First-principles data

Crystal & Case & Theory & Quadrupole coupling eQVzz/h of ¹¹⁵In [MHz] & Net spin on the atom (in its Voronoi cell) [electrons] \\
\hline
bixbyite In$_{2}$O$_{3}$ & Mo$_{\mathrm{In}}$-F$_{\mathrm{i}}$ complex, charge 0, spin 1, on the In site with 6 O at a mean 2.19 Å, about C1 symmetry, nucleus: In with 6 O at 2.13 to 2.25 Å, 3.34 Å from the atom with the most spin & r2SCAN on HSE06 geometries & 147 & 0.012 \\